Computed values

crystal & space group & system & functional & result \\
\hline
Sc2TiO5 & P21/c & (10-2) surface & r2SCAN meta-GGA & specific surface energy 0.98 J/m² \\
Y$_6$ZrN$_6$F$_2$ & R-3m, No. 166 & - & r2SCAN meta-GGA & shear modulus μ 93 GPa; Young's modulus (Y) 223 GPa \\